Calculated properties

Ra(OH)Br·2H$_2$O (space group No. 129)
functional: r2SCAN+rVV10
energy above the ground-state hull: 0.0 meV atom⁻¹
cohesive energy of the solid: 3.88 eV/atom
ρ$_{calc}$: 4.73 g/cm3
heat of formation with spin-orbit effects included: -1.538 eV/atom

CuAg$_{12}$Au$_5$ (space group No. 12)
functional: DFT (r2SCAN)
mean net atomic charge of Cu from Bader analysis: 0.20 e
mean net atomic charge of Ag from Bader analysis: 0.12 e
mean net atomic charge of Au from Bader analysis: -0.32 e